Computed values

wurtzite CoO(0001) with 5.7 bridging OH per nm² (a model of cobalt's native oxide), reaction O-H* + Ru(EtCp)2 → O-Ru(EtCp)* + EtCpH (Ru(EtCp)2 = bis(ethylcyclopentadienyl)ruthenium) at a full inhibitor layer of aniline (bound by aniline + OH* → C6H6N* + H2O; 3.6 per nm²), less one molecule per cell,, 1.40 nm² cell, gas at 10 Pa by transition-state theory on HSE06-D3(BJ)//r²SCAN+rVV10 (remark: not checked against measurements; the reference layer relaxed to a lower form; with estimated vibrations) => lg(k/s⁻¹) for the reaction starting from the adsorbed state, 250 °C -20.9
Co lattice-matched in-plane to an Cu(111) substrate by r²SCAN+rVV10 (remark: this method missed its lab check on wetting) => energy released per atom on forming the first monolayer from free gas-phase atoms (positive if exothermic) 4.44 eV, energy of the substrate-capped first monolayer relative to the uncapped overlayer, per film atom -0.17 eV
an isolated pair of neutral Lu and Tl atoms, lowest electronic state found, relative to the separate atoms by scalar-relativistic Hartree-Fock (remark: not checked against measurements; lacks spin-orbit coupling, which matters here) => interatomic potential energy U(r) at r = 1.2 Å 135.4 eV, interatomic potential energy U(r) at r = 1.3 Å 90.69 eV, interatomic potential energy U(r) at r = 1.4 Å 61.69 eV, interatomic potential energy U(r) at r = 1.5 Å 42.49 eV, interatomic potential energy U(r) at r = 1.6 Å 29.60 eV, interatomic potential energy U(r) at r = 1.8 Å 14.30 eV
dissociative electron attachment to gas-phase AlH2F yielding H⁻ and AlHF by ωB97M-V//ωB97X-D3(BJ) (remark: not checked against measurements) => 0 K thermochemical threshold energy 2.87 eV
reaction H2* → 2 H* on Ru(0001) precovered with 1.3 dmbd per nm², 1.59 nm² cell, dmbd: 2,3-dimethylbutadiene by r²SCAN+rVV10//rev-vdW-DF2 (remark: the same calculation in rev-vdW-DF2 missed its lab check on clean surfaces' barriers; the clean surface's cell may differ in width) => change in apparent activation energy relative to the clean surface, both measured from the gas phase 0.06 eV
bixbyite indium oxide, Cr at the In position, charge +1, spin 1, on the In site with 6 O at a mean 2.19 Å, about C2 symmetry, nucleus: In with 6 O at 2.16 to 2.30 Å, 3.79 Å from the atom with the most spin, mean of 2 alike by HSE (remark: the isotropic part lacks core polarization) => ¹¹⁵In isotropic hyperfine constant 10.4 MHz, ¹¹⁵In anisotropic HF coupling A_aniso (A∥ = A_iso + 2A_aniso) 0.46 MHz
zinc blende ZnSe, As at the Zn position by HSE => shortest As–Zn bond length, q = -1 2.48 Å, displacement of As from the lattice site in charge state -1 0.88 Å
amorphous-phase InGaZnO4, Ga atom (bonded to 5 O; 3.33 Å from the defect) at an O vacancy holding two H (charge +2; as one H on metal and a hydroxyl; the missing O was bonded to 1 In, 1 Ga and 1 Zn; nearest metals Zn at 1.9 Å, Ga at 2.0 Å, In at 2.5 Å, Ga at 2.7 Å and Ga at 3.1 Å) by HSE06 on r²SCAN geometries (remark: such values missed their lab check; a learned potential made the glass) => ⁷¹Ga quadrupole coupling C_Q (eQV_zz/h) -12.2 MHz
MgO (magnesium oxide) in Fm-3m, no. 225, O vacancy paired with N at the O position, in the lowest form on its migration path by HSE (remark: a rival form or path lies close; not checked against measurements) => relaxation volume at charge +1, Fermi level at the top of the valence band 7.3 Å^3, relaxation volume (charge state +1, electron reservoir at the CBM) 17.7 Å^3
near-interface oxygen vacancy in a-Al2O3/a-SiO2, 3.1 Å into the amorphous SiO2 from interface 1, at a site bonded to 2 Si by r²SCAN (remark: one site in one model; includes a wider rearrangement of the stack; the same calculation in HSE06 missed its lab check) => (+2/0) charge transition level above the VBM of amorphous Al2O3 1.09 eV
gaseous RhH(PF3), name: hydrido(trifluorophosphine)rhodium by binary-encounter-Bethe (BEB) theory on Hartree-Fock orbitals with an ωB97M-V threshold (remark: not checked against measurements; Hartree-Fock's electronic state may differ from DFT's) => total ionisation cross section σ_ion for 70 eV electrons 11.1 Å², total ionisation cross section σ_ion for 100 eV electrons 11.4 Å², total ionisation cross section σ_ion for 200 eV electrons 9.91 Å², total ionisation cross section σ_ion for 500 eV electrons 6.30 Å², total ionisation cross section σ_ion for 1000 eV electrons 3.95 Å²
gas-phase dissociative ionization e⁻ + GaCpMe → GaMe⁺ + Cp + 2 e⁻ by r²SCAN-D4//ωB97X-D3(BJ) (remark: not checked against measurements) => 0 K thermochemical threshold energy 9.08 eV